DFT results

AgNiF3 (R-3, no. 148) by HSE06 hybrid DFT -> theoretical least direct gap 3.50 eV
Sn2OF2 (C2/m, no. 12) by HSE06 hybrid DFT -> theoretical least direct gap 3.28 eV, theoretical band gap with spin-orbit coupling 3.11 eV, theoretical least direct gap with spin-orbit coupling 3.26 eV
CsKB2Br8 (P-3) by r2SCAN+rVV10 -> theoretical least direct gap 5.33 eV
Nb2NiSe2S4 (C2/m, no. 12) by HSE06 hybrid DFT -> theoretical least direct gap 0.52 eV, theoretical band gap with spin-orbit coupling 0.08 eV, theoretical least direct gap with spin-orbit coupling 0.52 eV
tetragonal Ba2YCu3O6 by HSE06 hybrid DFT -> theoretical least direct gap 2.96 eV
GdAgSeS (P21) by HSE06 hybrid DFT -> theoretical least direct gap 1.94 eV
CmI2Cl (C2/m, no. 12) by HSE06 hybrid DFT -> theoretical least direct gap 4.03 eV, theoretical band gap with spin-orbit coupling 3.53 eV
Na3LiP2O7 (C222_1, no. 20) by HSE06 hybrid DFT -> theoretical least direct gap 7.04 eV, theoretical band gap with spin-orbit coupling 6.93 eV